r2SCAN+rVV10 predicts that ZrAsF (No. 5) has a cell volume per atom of 17.4 Å^3/atom. r2SCAN+U predicts that TaMoO<sub>4</sub> (No. 109) (remark: not an altermagnet) has a current spin polarization P (maximized over direction) of 0.00 %, a maximal altermagnetic spin-splitting energy of 0.00 eV and an average altermagnetic spin splitting of 0.000 eV. r2SCAN+rVV10 gives Li<sub>16</sub>Ba<sub>3</sub>Te<sub>11</sub> (No. 166) a D<sub>calc</sub> of 3.93 g/cm3. r2SCAN+rVV10 predicts that AgSc<sub>2</sub>O<sub>2</sub>(PO<sub>4</sub>) (No. 33) has a cell volume per atom of 11.6 Å^3/atom. HSE gives Pb2MgIrO6 (C2/m) a formation energy of -1.20 eV atom⁻¹. r2SCAN+rVV10 gives Mn2CrSbS6 (Cm) a cell volume per atom of 19.6 Å^3/atom. When FeVO4 (P-1) is measured, the formation enthalpy is -277.72 kcal/mol, or -2.0072 eV/atom (298 K). r2SCAN+U gives FeVO<sub>4</sub> (iron orthovanadate) (No. 4) a formation energy of -1.99 eV atom⁻¹. r2SCAN+U predicts that Ni3ZrO5 (Cmcm) has a cell volume per atom of 9.9 Å^3/atom.